Computed values

When H$_{3}$PO$_{4}$-induced Si–O bond rupture in aqueous solution for the borosilicate glass model SiF$_{3}$-OB(OH)$_{2}$ (3 added explicit waters, c(etchant) = 1 mol/L, along the associative path) is calculated with ωB97M-V/SMD//B3LYP-D4 (remark: this method missed its lab check), the E$_{el}$(INT3, adduct) − E$_{el}$(separated reactants) is -63.0 kJ/mol, the electronic energy of TS4 (H transfer) relative to the separated reactants is -49.7 kJ/mol, the E(adduct INT4) − E(separated reactants) is -49.6 kJ/mol, the electronic energy of the fifth transition state relative to the separated reactants (Si-O breaks and H transfer) is -45.3 kJ/mol and the E$_{elec}$(PC) rel. to isolated reactants is -54.1 kJ/mol.
When the HF-promoted aqueous-phase hydrolysis of the Si-O linkage in the Si(OH)F$_{2}$-OSiH$_{3}$ cluster representing SiO$_{2}$ (3 added explicit waters, c(etchant) = 1 mol/L, along the associative path) is calculated with ωB97M-V/SMD//B3LYP-D4 (remark: this method missed its lab check), the E$_{el}$(INT3, adduct) − E$_{el}$(separated reactants) is -19.2 kJ/mol, the electronic energy of the fourth transition structure (breaking of the Si–O bond) measured from the reactants at infinite separation is -14.7 kJ/mol and the E$_{elec}$(PC) rel. to isolated reactants is -28.0 kJ/mol.
When Si–O bond cleavage in Si(NH$_{2}$)$_{2}$(OH)-OSiH$_{3}$ (silicon oxynitride cluster model) via acid hydrolysis with H$_{3}$O⁺ in water (3 added explicit waters, c(etchant) = 1 mol/L, along the associative path) is calculated with ωB97M-V/SMD//B3LYP-D4 (remark: this method missed its lab check), the E$_{el}$(INT3, adduct) − E$_{el}$(separated reactants) is -155.2 kJ/mol, the electronic energy of the fourth transition state relative to the separated reactants (Si-O forms) is -120.1 kJ/mol, the E(adduct INT4) − E(separated reactants) is -136.1 kJ/mol, the electronic energy of the fifth transition state relative to the separated reactants (3 H transfers) is -100.6 kJ/mol, the electronic energy of the fifth intermediate (adduct) relative to the separated reactants is -113.8 kJ/mol and the electronic energy of the sixth transition state relative to the separated reactants (Si-O breaks) is -104.9 kJ/mol.
We ran ωB97M-V/SMD//B3LYP-D4 on the aqueous cleavage of the Si-N bond of Si(SiH3)(NH2)2-NHSiH3 (a cluster model of silicon-rich nitride) by HF (3 added explicit waters, c(etchant) = 1 mol/L, along the associative path) (remark: this method missed its lab check) and found that its E$_{el}$(INT3, adduct) − E$_{el}$(separated reactants) is -129.7 kJ/mol, its electronic energy of TS4 (H transfer) relative to the separated reactants is -90.3 kJ/mol, its E(adduct INT4) − E(separated reactants) is -94.2 kJ/mol, its electronic energy of the fifth transition state relative to the separated reactants (H transfer) is -83.2 kJ/mol, its electronic energy of the fifth intermediate (adduct) relative to the separated reactants is -102.5 kJ/mol and its electronic energy of the sixth transition state relative to the separated reactants (Si-N breaks) is -91.6 kJ/mol.
When the aqueous cleavage of the Si-N bond of Si(NH2)(OH)2-NHSiH3 (a cluster model of silicon nitride) by water (3 further explicit waters, in pure water, associative path) is calculated with ωB97M-V/SMD//B3LYP-D4 (remark: this method missed its lab check), the E$_{el}$(INT3, adduct) − E$_{el}$(separated reactants) is -46.1 kJ/mol, the electronic energy of the fourth transition structure (breaking of the Si–N bond) measured from the reactants at infinite separation is -41.8 kJ/mol and the E$_{elec}$(PC) rel. to isolated reactants is -98.5 kJ/mol.
We ran ωB97M-V/SMD//B3LYP-D4 on aqueous-phase acidic hydrolysis of the silicon–nitrogen bond by H$_{3}$O⁺ in silicon nitride modeled as the Si(NH$_{2}$)$_{2}$F-NHSiH$_{3}$ cluster (2 added explicit waters, c(etchant) = 1 mol/L, along the associative path) (remark: this method missed its lab check) and found that its E$_{el}$(INT3, adduct) − E$_{el}$(separated reactants) is -142.9 kJ/mol, its electronic energy of the fourth transition state relative to the separated reactants (2 H transfers) is -112.7 kJ/mol, its E(adduct INT4) − E(separated reactants) is -194.7 kJ/mol, its electronic energy of the fifth transition state (Si–N bond breaking) relative to the isolated reactants is -161.1 kJ/mol and its E$_{elec}$(PC) rel. to isolated reactants is -188.9 kJ/mol.
When the Sn-O bond-breaking step in wet etching of a tin-oxo resist by aqueous HF (cluster model Sn(CH$_{3}$)(OH)$_{2}$-OSn(OH)$_{2}$CH$_{3}$) (pathway with the entering group first bound to the metal, at 1 M etchant with 3 more explicit waters) is calculated with ωB97M-V/SMD//B3LYP-D4 (remark: this method missed its lab check; includes the metal's uptake of water; the metal may hold too few waters; forms with a further bridge, which can be much lower, were left out), the electronic energy of the third intermediate relative to the separated reactants (with the bond whole and a new group other than water on the metal) is -85.9 kJ/mol and the E$_{elec}$(PC) rel. to isolated reactants is -97.5 kJ/mol.
When Si–N bond rupture upon HF attack on the silicon nitride model compound Si(NH$_{2}$)$_{2}$F-NHSiH$_{3}$ in aqueous media (4 added explicit waters, c(etchant) = 1 mol/L, along the associative path) is calculated with ωB97M-V/SMD//B3LYP-D4 (remark: this method missed its lab check), the E$_{el}$(INT3, adduct) − E$_{el}$(separated reactants) is -163.6 kJ/mol, the electronic energy of TS4 (H transfer) relative to the separated reactants is -121.4 kJ/mol, the E(adduct INT4) − E(separated reactants) is -131.9 kJ/mol, the electronic energy of the fifth intermediate (adduct) relative to the separated reactants is -123.4 kJ/mol, the electronic energy of the sixth transition state relative to the separated reactants (Si-N breaks) is -110.2 kJ/mol and the E$_{elec}$(PC) rel. to isolated reactants is -153.2 kJ/mol.
We ran ωB97M-V/SMD//B3LYP-D4 on the aqueous cleavage of the In-As bond of In(OH)2(H2O)-AsH2 (a cluster model of InAs) by HF2⁻ (3 further explicit waters, etchant at 1 mol/L, a path on which the metal first binds the new group) (remark: this method missed its lab check; includes the metal's uptake of water; the metal may hold too few waters) and found that its electronic energy of the third intermediate relative to the separated reactants (with the bond whole and a new group other than water on the metal) is -56.8 kJ/mol, its electronic energy of the fourth transition structure (breaking of the In–As bond) measured from the reactants at infinite separation is -36.8 kJ/mol and its E$_{elec}$(PC) rel. to isolated reactants is -52.3 kJ/mol.
When the aqueous cleavage of the Zr-O bond of Zr(OH)3-OZr(OH)3 (a cluster model of ZrO2) by H3PO4 (3 further explicit waters, etchant at 1 mol/L, a path on which the metal first binds the new group) is calculated with ωB97M-V/SMD//B3LYP-D4 (remark: this method missed its lab check; includes the metal's uptake of water; the metal may hold too few waters; forms with a further bridge, which can be much lower, were left out), the electronic energy of the third intermediate relative to the separated reactants (with the bond whole and a new group other than water on the metal) is -189.1 kJ/mol, the electronic energy of the fourth intermediate relative to the separated reactants (with the bond whole and a new group other than water on the metal) is -214.5 kJ/mol, the electronic energy of the fifth transition state (Zr–O bond breaking) relative to the isolated reactants is -144.3 kJ/mol and the E$_{elec}$(PC) rel. to isolated reactants is -172.0 kJ/mol.
When silicon–nitrogen bond rupture in a cluster model of polysilazane or hydrogen-rich nitride, SiH(NH$_{2}$)$_{2}$-NHSiH$_{3}$, on reaction with the HF$_{2}$⁻ anion in aqueous media (3 added explicit waters, c(etchant) = 1 mol/L, along the associative path) is calculated with ωB97M-V/SMD//B3LYP-D4 (remark: this method missed its lab check), the E$_{el}$(INT3, adduct) − E$_{el}$(separated reactants) is -64.4 kJ/mol, the electronic energy of the fourth transition structure (breaking of the Si–N bond) measured from the reactants at infinite separation is -48.8 kJ/mol and the E$_{elec}$(PC) rel. to isolated reactants is -126.1 kJ/mol.
When the aqueous etch step in which H2O, aided by the H$_{2}$PO$_{4}$⁻ ion, breaks the Si-O bond of the SiO$_{2}$ model cluster SiF$_{3}$-OSiH$_{3}$ (3 added explicit waters, c(etchant) = 1 mol/L, along the associative path) is calculated with ωB97M-V/SMD//B3LYP-D4 (remark: this method missed its lab check), the E$_{el}$(INT3, adduct) − E$_{el}$(separated reactants) is -36.0 kJ/mol, the electronic energy of the fourth transition structure (breaking of the Si–O bond) measured from the reactants at infinite separation is -20.9 kJ/mol and the E$_{elec}$(PC) rel. to isolated reactants is -55.7 kJ/mol.
When the aqueous reaction Si(NH$_{2}$)$_{2}$NH(SiH$_{2}$NH)$_{2}$ (ring cluster model of silicon nitride) + HF$_{2}$⁻ with Si–N cleavage at Si(NH$_{2}$)$_{2}$-NH (3 added explicit waters, c(etchant) = 1 mol/L, along the associative path) is calculated with ωB97M-V/SMD//B3LYP-D4 (remark: this method missed its lab check), the E$_{el}$(INT3, adduct) − E$_{el}$(separated reactants) is -72.7 kJ/mol, the electronic energy of the fourth transition structure (breaking of the Si–N bond) measured from the reactants at infinite separation is -63.5 kJ/mol and the E$_{elec}$(PC) rel. to isolated reactants is -143.1 kJ/mol.
We ran ωB97M-V/SMD//B3LYP-D4 on the aqueous cleavage of the Si-O bond of SiF3-OSi(CH3)3 (a cluster model of a silylated oxide or low-k film) by HF with H3O⁺ (associative route in 1 M pre-associated etchant with 3 extra explicit solvent waters) (remark: this method missed its lab check) and found that its E$_{el}$(INT3, adduct) − E$_{el}$(separated reactants) is -66.5 kJ/mol, its electronic energy of the fourth transition structure (breaking of the Si–O bond) measured from the reactants at infinite separation is -29.3 kJ/mol and its E$_{elec}$(PC) rel. to isolated reactants is -38.2 kJ/mol.
When the aqueous cleavage of the Sn-O bond of Sn(OH)3-OGa(OH)2(H2O) (a cluster model of an oxide of In, Ga, Zn or Sn, such as IGZO or ITO) by H3PO4 (pathway with the entering group first bound to the metal, at 1 M etchant with 3 more explicit waters) is calculated with ωB97M-V/SMD//B3LYP-D4 (remark: this method missed its lab check; includes the metal's uptake of water; the metal may hold too few waters; forms with a further bridge, which can be much lower, were left out), the electronic energy of the third intermediate relative to the separated reactants (with the bond whole and a new group other than water on the metal) is -169.7 kJ/mol, the electronic energy of the fourth transition structure (breaking of the Sn–O bond) measured from the reactants at infinite separation is -119.6 kJ/mol and the E$_{elec}$(PC) rel. to isolated reactants is -116.7 kJ/mol.
We ran ωB97M-V/SMD//B3LYP-D4 on aqueous-phase acidic hydrolysis of the silicon–nitrogen bond by H$_{3}$O⁺ in silicon nitride modeled as the Si(NH$_{2}$)F$_{2}$-NHSiH$_{3}$ cluster (3 added explicit waters, c(etchant) = 1 mol/L, along the associative path) (remark: this method missed its lab check) and found that its E$_{el}$(INT3, adduct) − E$_{el}$(separated reactants) is -119.1 kJ/mol, its electronic energy of the fourth transition state relative to the separated reactants (Si-O forms) is -101.5 kJ/mol, its E(adduct INT4) − E(separated reactants) is -137.8 kJ/mol, its electronic energy of the fifth transition state relative to the separated reactants (Si-N breaks and H transfer) is -87.1 kJ/mol and its E$_{elec}$(PC) rel. to isolated reactants is -162.2 kJ/mol.